DFT results

According to GW (G₀W₀@r2SCAN), Mg4Mo3WN8 in Imm2 (-3% biaxial strain in the (001) plane, other dimensions held) has a computed Eg (direct) of 2.057 eV. At the PET-MAD-S 1.6 (machine-learned potential) level, LaTlInBiSe₄ in P2/m shows a V/N of 30.9 Å3/atom. According to r2SCAN, barium uranium magnesium sulfide (Ba₂UMgS₆) in Fm-3m has an E_form of -1.91 eV per atom. According to r2SCAN, HfSeTe in I2₁2₁2₁ has a V/N of 37.5 Å3/atom.